Simulation summary

Compound  Symmetry  Theory  Result
monoclinic Y2CoPtO6  P21/c, monoclinic  r²SCAN+U  mean Bader charge (Y) 2.25 e; mean Bader charge (Co) 1.40 e; mean Bader charge (Pt) 1.50 e; mean Bader charge (O) -1.23 e
orthorhombic Tl3ThF7  Cmcm, orthorhombic  r²SCAN shifted to the HSE06 gap  onset of direct absorption at 1 per μm 4.08 eV; calculated onset above band gap 0.01 eV; onset of direct absorption at 10 per μm 4.24 eV; direct absorption at 589 nm 0.00 per μm; efficiency of an ideal solar cell 0.5 μm thick by direct absorption 0.0 %
Mg2Au2In  P4/mbm  r²SCAN  width of hyperbolic range 0.00 eV; mean interband ε2 from 800 to 2500 nm 63
tetragonal Zr4SnGe  P4/mcc, tetragonal  r²SCAN  electrons per atom (filled shells, Ge 4s) 1.3; band centre from the Fermi level (filled shells, Ge 4s) -8.88 eV; electrons per atom (filled shells, Ge 4p) 3.0; band centre from the Fermi level (filled shells, Ge 4p) -2.88 eV